First-principles data

* freestanding (100)-oriented antipolar Pbca HfO2 thin film with a thickness of 6 cation layers, O exchanged for NH on both surfaces at 1 per 26 Å² each, indexed to lattice parameters 10.0, 5.2 and 5.0 Å: r²SCAN+rVV10 (remark: not checked against measurements; sensitive to the arrangement of H) magnitude of the difference between its faces' vacuum levels 0.01 eV, change in ionisation energy from the bare film (from the bulk band edge, mean of both faces) -0.86 eV
* freestanding (011)-oriented monoclinic ZrO2 (P21/c) thin film with a thickness of 8 cation layers, 1 NH3(ads) per side per cell, cell area 38 Å²: PBEsol on r²SCAN+rVV10 geometries (remark: not checked against measurements; sensitive to the arrangement of H) magnitude of the difference between its faces' vacuum levels 0.01 eV